Computed values

| formula | case | functional | remark | result |
|---|---|---|---|---|
| aqueous Si-O hydrolysis of low-k OSG (cluster model Si(CH3)(OH)2-OSiH3) | no further explicit waters, etchant at 1 mol/L, an alternative to the lowest path found, direct path with no adduct | LC-ωPBE-D3(BJ)/SMD//B3LYP-D4 | this method missed its lab check | largest free energy barrier at 25 °C measured from the reactants or any preceding minimum 153.3 kJ mol⁻¹ |
| Si–O bond cleavage by aqueous H2F3⁻ in the low-k organosilicate cluster model Si(CH3)2(OH)-OSiH3 | with 3 extra explicit water molecules and 1 M etchant, via an associative route | PBE0-D3(BJ)/SMD//B3LYP-D4 | this method missed its lab check | largest free energy barrier at 25 °C measured from the reactants or any preceding minimum 78.0 kJ mol⁻¹; log10 of the per-bond transition state theory rate in s⁻¹ at 25 °C in 1 M etchant -0.9 |